Simulation summary

1. TiSi₂ (Fddd, #70), Ru randomly substituted for Ti, 6.2 per 100 lattice sites, or 19% of the Ti sites: GGA-PBEsol theoretical density 4.66 g/cm3, relative volume difference from the pristine crystal with the same number of sites (uncertain by 0.5 percentage points or more) -1.9 %
2. isolated Al adatom on strained Ta(110) (in-plane ε_xx = ε_yy = −3%): GGA-PBEsol (remark: the same calculation in r2SCAN+rVV10 missed its lab check on metal adatoms) adsorption energy referenced to the isolated gas-phase atom (negative if bound) -3.903 eV
3. the aqueous cleavage of the Si-Si bond of Si(OH)3-Si(SiH3)2GeH3 (a cluster model of SiGe) by water, 3 further explicit waters, in pure water, associative path: PBE0-D3(BJ)/SMD//B3LYP-D4 (remark: this method missed its lab check) Gibbs free energy change from the separated reactants to the product complex at 25 °C -66.1 kJ mol⁻¹
4. HfS₂ in space group P-3m1 doped to 6.2×10²⁰ cm⁻³ with Ta on the Hf sublattice (4.17% of sites), bulk layered crystal, periodic array of neutral dopants, at the undoped r2SCAN+rVV10 lattice, site symmetry -3m, no spin-orbit coupling: TASK on r2SCAN+rVV10 geometries (remark: not checked against measurements; another form is close in energy, and other methods may prefer it) calculated mean energy of the majority-spin Ta d level in the gap relative to the VBM 1.45 eV, calculated lower band edge of the majority-channel Ta d gap level with respect to the VBM 1.35 eV, calculated highest energy of the majority-spin Ta d-like gap state above the top of the valence band 1.48 eV, electron filling of the spin-majority Ta d-derived gap level 100 %, localization on Ta of the majority-spin Ta d level in the gap 53 %
5. the gas-phase protolysis Pt(NH2)2F4 + NH3 → Pt(NH2)3F3 + HF: ωB97X-D3(BJ) reacting H-N bond distance in reactant 2 1.01 Å, BO_Mayer(H–N) of the reacting bond in reactant 2 1.00
6. Ni(iPr-dad)2 adsorbed on Al/Ni-terminated NiAl(110) precovered with 21.9 Ni per nm², 1.64 nm² cell, iPr-dad: 1,4-diisopropyl-1,4-diazabutadiene: rev-vdW-DF2 (remark: this method missed its lab check on clean surfaces) adsorption energy E_ads (negative = bound) -2.84 eV
7. reaction Rh(EtCp)(chd)* → Rh(cyclo[CH2CHCHCHCHCH])(EtCp)* + H* on Rh(211) precovered with 7.9 O per nm², 1.78 nm² cell, chd: 1,3-cyclohexadiene: harmonic transition-state theory on optB88-vdW//rev-vdW-DF2 (remark: the same calculation in rev-vdW-DF2 missed its lab check on clean surfaces' barriers; the layer rearranges into a higher form than its reference, and a lower one may exist; may be too fast, as any rise to the separated fragments isn't counted) base-10 logarithm of the reaction probability per incident gas molecule at 300 °C, if not blocked by the layer -3.7
8. reaction Al(Me-amd)(C2H5)2* → Al(Me-amd)(C2H5)* + C2H5* on Al/Cu-terminated θ-CuAl2(101), Me-amd: N,N'-dimethylacetamidinate: optB88-vdW//rev-vdW-DF2 (remark: this method puts whole depositions too far uphill) energy change of the surface reaction, each species adsorbed on its own -0.16 eV